Simulation summary

wurtzite gallium nitride in P6$_{3}$mc, hexagonal, complex formed by a nitrogen self-interstitial and a nitrogen self-interstitial, charge +1, C1 symmetry, local vibrational mode: the highest of 7, shared by the defect's N and N by r2SCAN -> ¹⁴N → ¹⁵N isotope shift of the harmonic frequency with both defect N atoms substituted -38.7 cm-1
wurtzite-type ZnO with calcium substituted on 16.7% of the cation sites, stress-free, one quasi-random Zn40Ca8O48 cell, lowest unconstrained path found for polarization reversal in 48 formula units by r²SCAN+rVV10 -> V‡ per cation site 25.07 Å3, c/a (TS) 1.519, calculated band-gap energy (at the transition state) 1.72 eV
HfSiO4 in I41/amd, Al on Si's site next to F on O's site, charge +1, spin 1/2, about C1 symmetry, nucleus: O with 1 Si at 1.63 Å and 2 Hf at 2.13 to 2.27 Å, 2.77 Å from the atom with the most spin by PBEsol on HSE06 geometries -> ¹⁷O hyperfine coupling (A$_{xx}$ + A$_{yy}$ + A$_{zz}$)/3 -3.07 MHz, anisotropic part b of the ¹⁷O hyperfine interaction (A∥ = a$_{iso}$ + 2b) -7.79 MHz, eQV_zz/h at the ¹⁷O nucleus -2.26 MHz, site spin magnetisation (Voronoi-cell integration) 0.048 electrons
Zn substituting for Hf near the a-HfO$_{2}$/a-InGaZnO$_{4}$ interface, 1.3 Å into the amorphous HfO2 from interface 2, at a site bonded to 6 O, Fermi level at the VBM of amorphous InGaZnO4, against hcp Zn and hcp Hf by HISS (remark: one site in one model; a hybrid's energy for a metal is a doubtful reference; not checked against measurements) -> defect formation energy E$_{f}$ for q = -1 12.11 eV, defect formation energy E$_{f}$ for q = -2 14.53 eV
gas-phase reaction of RhH(CO)$_{3}$ with SiHCl$_{3}$ giving the oxidative-addition product RhH$_{2}$(SiCl$_{3}$)(CO)$_{3}$ by r²SCAN-D4//ωB97X-D3(BJ) (remark: the same calculation in ωB97M-V missed its lab check on transition metals' reaction enthalpies) -> molar reaction enthalpy Δ$_{r}$H at T = 298 K -76.6 kJ/mol
α-cristobalite SiO$_{2}$(101) surface with 4.9 single silanol groups per nm², band of the rock of CH3 bonded to N (the 2nd highest in wavenumber of 3 such; 3 modes per cell) at the reacting site after the step Mg-O-H* + Hf(NMe2)4 → Mg-O-Hf(NMe2)3* + HNMe2 (earlier: MgCp2 binds at O-H and loses Cp as CpH, then H2O replaces the grafted group's Cp with OH, releasing CpH), 1.6 nm² cell by PBEsol (remark: not checked against measurements; the product may have lower forms) -> surface-normal component of the infrared intensity per cell 3.9 km/mol
MoO$_{2}$Br$_{2}$* → MoOBr$_{2}$* + O* on Br-precovered, Si-terminated tetragonal MoSi$_{2}$(112) (6.5 Br/nm²), 1.24 nm² cell by rev-vdW-DF2 (remark: the layer has a lower arrangement that the search missed; the saddle has no imaginary mode on a rigid slab; the surface itself rearranges) -> breaking Mo-O bond distance at the TS 3.37 Å, Bader charge on the adsorbate in the transition state (net) -2.71 e, ZPE correction to the forward barrier -0.02 eV
single C atom inserted into amorphous Ir$_{45}$Ta$_{55}$, in one cell, at the highest saddle of the easiest endless path, with nearby atoms Ir 1.99, Ta 2.06, Ta 2.12 Å away, without zero-point energy by RPBE on rescaled r²SCAN geometries (remark: not checked against measurements; for H in metallic glasses such barriers are mostly above the measured ones; a learned potential made the glass) -> activation energy for carbon permeation per atom, relative to diamond 1.34 eV, activation energy for diffusion 2.87 eV
ligand-exchange pathway from WH(O)2Cl + BH3 to WH2(O)2 + BH2Cl in the gas phase by PW6B95-D3(BJ)//ωB97X-D3(BJ) (remark: not checked against measurements) -> molar reaction enthalpy Δ$_{r}$H at T = 298 K 53.0 kJ/mol
amorphous oxide of In and Zn in the atomic ratio 1:5, Zn atom (bonded to 4 O; 2.32 Å from the defect) at two interstitial H from a split H2 (charge 0; as one H on metal and a hydroxyl; the metals nearest to either H are Zn at 1.7 Å, Zn at 1.7 Å, Zn at 2.3 Å, Zn at 2.4 Å and Zn at 2.6 Å) by r2SCAN (remark: such values missed their lab check; a learned potential made the glass) -> ⁶⁷Zn NQCC (C_Q) -15.9 MHz, quadrupolar asymmetry 0.12
cerium-doped ZrO$_{2}$, antipolar orthorhombic phase (Pbca), dopant concentration 12.5% of cation sites, clamped to the polar phase's (111) plane at 0% biaxial strain, in its own lowest orientation, one quasi-random Zr28Ce4O64 cell by r²SCAN+rVV10 (remark: not checked against measurements) -> energy relative to the polar orthorhombic Pca2_1 film -3.6 meV per formula unit
amorphous oxide of In and Zn in the atomic ratio 5:1, O atom (bonded to 3 In and 1 Zn; 3.93 Å from the defect) at interstitial H (charge -1; as a hydroxyl; nearest metals Zn at 2.5 Å, In at 2.6 Å, In at 2.9 Å, In at 2.9 Å and In at 3.0 Å) by HSE06 on r²SCAN geometries (remark: such values missed their lab check; a learned potential made the glass; it may ionize in a larger cell; metals trap two of the electrons, and in HSE06 such forms are almost never as stable as charge +1) -> ¹⁷O quadrupole coupling C_Q (eQV_zz/h) 2.80 MHz
reaction Ru(tmm)(CO)3* → Ru(CH2C(CH)CH2)(CO)3* + H* on Al-terminated RuAl(100) precovered with 14.9 Al per nm², 1.61 nm² cell, tmm: trimethylenemethane by r²SCAN+rVV10//rev-vdW-DF2 (remark: the same calculation in rev-vdW-DF2 missed its lab check on clean surfaces' barriers; the surface itself rearranges; the layer is metastable; a lower path, on which other bonds change too, may exist; it binds differently on the clean surface) -> change in apparent activation energy relative to the clean surface, both measured from the gas phase 0.04 eV
a shorted capacitor of wurtzite Al0.67Sc0.33N (0001) on Mo(110) and under Ru(0001), 8 cation planes thick, ordered alloy with zigzag chains of the rarer cation, bcc Mo and hcp Ru strained to fit the film, abrupt single-domain model, at the bottom electrode by PBEsol on r²SCAN+rVV10 geometries (remark: the same calculation in r2SCAN+rVV10 missed its lab check; includes any change in the interface's bonding) -> ΔΦ$_{B}$ for electrons (P away from electrode − P toward electrode) -0.26 eV
the reaction Rh(CH2CHCH2)2* → Rh(CH2CHCH2)(CH2CHCH)* + H* on Rh(100) by rev-vdW-DF2 -> breaking C-H bond distance at the TS 1.61 Å, magnitude of the TS imaginary frequency with the slab atoms held fixed 781 cm-1, Bader charge on the adsorbate in the transition state (net) -0.28 e, ZPE correction to the forward barrier -0.11 eV
(001)-oriented polar orthorhombic Hf$_{0.5}$Zr$_{0.5}$O$_{2}$ (space group Pca2_1) between short-circuited (110)-oriented molybdenum electrodes, 8 cation planes thick, ordered alloy, bcc Mo strained to fit the film, abrupt single-domain model, polarization counted from cubic fluorite, with La in place of all the outermost cations and 1/2 O removed for each outermost cation at its top interface, polarized toward the top interface by PBEsol on r²SCAN+rVV10 geometries (remark: not checked against measurements) -> out-of-plane electric field in the film (negative when opposite to the polarization) -0.1 MV/cm